| formula | case | functional | remark | binding energy E_b of the oxygen 1s level with respect to the vacuum level of the surface without adsorbates (calibrated to one measured line) [eV] | E_B(O 1s) − E_B(substrate O 1s) [eV] | initial-state contribution to the substrate-referenced oxygen 1s binding-energy shift [eV] | final-state (screening) contribution to the O 1s binding energy shift from the substrate line [eV] |
|---|---|---|---|---|---|---|---|
| low-cristobalite SiO₂ (101) facet terminated by single silanols at 4.9/nm² | surface O atom (bonded to Si, and to Sn of the adsorbate; 0.4 Å below the adsorbate-free surface's top heavy atom) beside the adsorbed product of the step Sn-O-H* + HfCl4 → Sn-O-HfCl3* + HCl (earlier: SnCl4 binds at O-H and loses Cl as HCl, then H2O replaces the grafted group's Cl with OH, releasing HCl (three times)), areal coverage of 0.61 per square nanometer | r2SCAN ΔSCF on r2SCAN+rVV10 geometries | its lab check passed, but had no case like this; the product may have lower forms | 537.49 | -0.48 | 0.11 | -0.59 |